Calculated properties

* L12 CrPd₃, +6.75% shear strain between [110] and [001]: PBEsol+DMFT (remark: not the ground state) calculated band gap 0.00 eV